Within optB88-vdW on rev-vdW-DF2 geometries, an ordered monolayer of the phosphonic acid C4H11O3P (R-PO(OH)2 → RPO3H* + ½ H2, R = butyl) on bare (100)-oriented copper surface (packing density 3.94 molecules/nm², 1 per supercell) (remark: not checked against measurements; noisy by about 0.05 eV) is found to have a Φ_bare of 4.82 eV.